the (11-20) MgPtO3 surface [#161] (d_slab = 5.2 Å) was studied in BEEF-vdW (remark: doubtful: the gap is so narrow that the bands may be crossed or inverted), where its calculated energy band gap equals 0.05 eV.
Within HSEsol, the (100) surface of V2WCr3 [Cmmm] (4.1 Å film) is found to have a calculated energy band gap of 0.00 eV.